1. ordered Ge0.75Si0.25 in R3m, +3.6% shear strain between [0001] and [11-20]: PET-OMat-S (machine-learned potential) ΔE vs. the undeformed cell 3.826 meV/atom, shear stress component 1.498 GPa
2. bismuth antimonide BiSb in R3m, +1.5% uniaxial strain along [0001]: LDA ΔE vs. the undeformed cell 0.751 meV/atom, uniaxial stress (tension positive) 0.570 GPa